DFT results

Formula & Symmetry & Functional & Remark & Heat of formation [eV/atom] \\
\hline
Ga7P2As3Sb2 & R3m, rhombohedral & GGA-PBEsol & - & -0.24 \\
Sc3BrCl2I6 & Cm, monoclinic & DFT-LDA & doubtful: it includes the strain energy of another functional's geometry & -1.58 \\
BaPd2Sn & R-3m, rhombohedral & HSE & - & -0.85 \\
Ca3Mg2Cu2As4 & P-3m1, trigonal & vdW-DF-cx & doubtful: it includes the strain energy of another functional's geometry & -0.89 \\
BaPd2Zn & R-3m, rhombohedral & BEEF-vdW & - & -0.61 \\
Na2SiTeO6 & R3, rhombohedral & r2SCAN+rVV10 & - & -2.03 \\
Ca2AuSb & Fm-3m, cubic & GGA-PBEsol & - & -0.91 \\
LiSnP & R-3m, rhombohedral & SevenNet-0 (machine-learned potential) & - & -0.39 \\
Hf2WCu & P4/mmm, tetragonal & r²SCAN & - & -0.03 \\
ZnPbPAs & R3m, rhombohedral & PET-OMAD-S (machine-learned potential) & - & 0.06 \\
CdSbP & I212121, orthorhombic & DFT-LDA & - & 0.01 \\
Ti3Mo3Ge2Si & P-62m, hexagonal & AM05 & - & -0.57 \\
ordered Mg0.5Cd0.5In2O4 & F-43m, cubic & r2SCAN+rVV10 & - & -1.96 \\
LiAg2Ga3O6 & C2/m, monoclinic & AM05 & doubtful: it includes the strain energy of another functional's geometry & -1.51 \\
Ni2In & Fd-3m, cubic & HSE & - & 0.04 \\
AgScS2 & P3m1, trigonal & r2SCAN-L & - & -1.39 \\